- BaGaAlS4 (space group Fddd): r2SCAN+rVV10 atomic volume 25.2 Å³/atom
- Cu3AsSe2S2 (space group C2): r2SCAN atomic volume 19.7 Å³/atom
- Sr3MgGe2O8 (space group C2/c): r2SCAN atomic volume 13.5 Å³/atom
- Sn7CrBa24O40 (space group I-4): r2SCAN atomic volume 19.0 Å³/atom